Formula & Symmetry & System & Theory & Remark & Result \\
\hline
tetragonal NbAg & P4/nmm & - & r²SCAN & - & electronic DOS in a window of about ±0.2 eV centered on the Fermi energy 0.720 states/eV per atom \\
orthorhombic In2Al2P3Sb & Pmm2 & - & GGA-PBEsol & - & polycrystalline shear modulus in the Voigt-Reuss-Hill approximation 33.01 GPa; E_VRH 85.17 GPa; isotropic Poisson ratio (VRH) 0.290; Vickers hardness H_V from an empirical formula 4.985 GPa; longitudinal wave velocity of the polycrystalline aggregate 5.172 km s⁻¹ \\
Ca3La2 & R-3m & at 8 GPa & GGA-PBEsol & - & minimum optical phonon frequency ω_min at the Γ point (imaginary modes negative) 27.64 cm-1 \\
orthorhombic LaTaO4 (lanthanum tantalate) & Cmc21 & +1.5% biaxial strain in the (100) plane & r²SCAN+SOC & - & ΔE vs. the undeformed cell 4.173 meV atom⁻¹; average in-plane normal stress (+ tensile, − compressive) 3.195 GPa \\
tetragonal BaIn2O2 & I41/amd & on the lattice of BaAu2O2 & GGA-PBEsol & without LO-TO splitting & ω_max(Γ) 473 cm-1 \\
hexagonal SnGe & P-6m2 & -1.5% uniaxial strain along [0001] & HSE & - & electronic DOS in a window of about ±0.2 eV centered on the Fermi energy 0.019 states/eV per atom \\
Ca2Hg2SiGe & P-6m2 & - & HSE12+SOC & without LO-TO splitting & ω_max(Γ) 278 cm-1 \\
MgPtNiZn & I-4m2 & - & LDA & - & electronic DOS in a window of about ±0.2 eV centered on the Fermi energy 0.276 states/eV per atom; average v_F 8.370 10⁵ m/s \\